Simulation summary

At the ωB97M-V//ωB97X-D3(BJ) level, the gas-phase dissociation ZnMe2(NHMe2) → ZnMe(NHMe2) + CH3 (remark: not checked against measurements) shows a BDE(0 K) of 3.20 eV.
At the ωB97M-V//r2SCAN+rVV10 with a CCSD(T) cluster correction level, the reaction GaCl3(g) + H* → GaCl2* + HCl(g) (exchange with a surface group; the two bonds swap partners) at a surface Ge atom next to Si on H-passivated Si(001)-(2×1) (periodic surface cell, 2.36 nm²) (remark: not checked against measurements) shows an adsorption energy prior to reaction, negative for binding of -0.69 eV, an energy of the separated products relative to the separated reactants of -0.03 eV, an E_rxn with the gaseous product still adsorbed, relative to the separated reactants of -0.35 eV and an energy required to desorb the gaseous product of 0.33 eV.
At the r²SCAN level, a Ga atom (bonded to 5 O at 1.84 to 2.23 Å) in amorphous 2:1:1 indium-gallium-zinc oxide (pristine, quenched model 1) (remark: such values missed their lab check; a learned potential made the glass; the sign means little, as η is near 1) shows a NQCC C_Q for Ga-71 of -25.6 MHz and a quadrupolar asymmetry parameter ηQ of 0.90.
At the r2SCAN on PBEsol geometries level, disorder due to antisite defects in Al2Ti in Cmmm, orthorhombic (LRO parameter -0.01, ordered = 1, random = 0) (remark: run without spin, though such a defect may be magnetic) shows an approximate Ti share of the projected DOS at the Fermi level of 89 % and an approximate Al share of the projected DOS at the Fermi level of 11 %.